Calculated properties

Cd5S3Se2 (R3m) (+1.5% uniaxial strain along [0001]) was studied in PBE+D4, where its calculated electronic band gap equals 0.6 eV.